- vacant oxygen site near the boundary between the Al2O3 overlayer and arsenic-terminated GaAs(001), 2.5 Å into the amorphous Al2O3 from interface 1, the upper As-terminated (001) face of GaAs against Al2O3, at a site bonded to 3 Al: HISS (remark: one site in one model; one charge is only metastable; the same calculation in HSE06 missed its lab check) thermodynamic charge transition level ε(+1/0) referenced to the GaAs valence band maximum -0.57 eV